First-principles data

| formula | symmetry | theory | mixing enthalpy with respect to I-42d LiAlS2 and I-42d LiAlSe2 [meV per atom] |
|---|---|---|---|
| Li2Al2Se3S | C2 | BEEF-vdW | 4.442 |